First-principles data

Within r2SCAN meta-GGA, HfCuAs2 (P4/nmm) is found to have an EFG Vzz (Hf) of -1.55 ×10²¹ V/m², a ηQ(Hf) of 0.00, a magnitude of the Hf quadrupole coupling constant of 126 MHz, a highest ν_NQR(Hf) of 27.1 MHz, an EFG Vzz (Cu) of 0.56 ×10²¹ V/m² and a ηQ(Cu) of 0.00.
Within r2SCAN+U, CaFeGe2O6 (P21/c) is found to have a cell volume per atom of 11.9 Å3/atom.
Within r2SCAN+rVV10, C9H8ClNO3 (P-1) is found to have an EFG Vzz (N) of -9.86 ×10²¹ V/m², a ηQ(N) of 0.95, a magnitude of the N quadrupole coupling constant of 4.87 MHz, a highest ν_NQR(N) of 4.82 MHz, an EFG Vzz (Cl) of 34.4 ×10²¹ V/m² and a ηQ(Cl) of 0.21.
AuSn5Se4 (I4/mmm) was studied in r2SCAN+rVV10, where its absorptive part of the interband relative permittivity at 3 eV equals 18 and its absorptive part of the interband relative permittivity at 5 eV equals 4.4.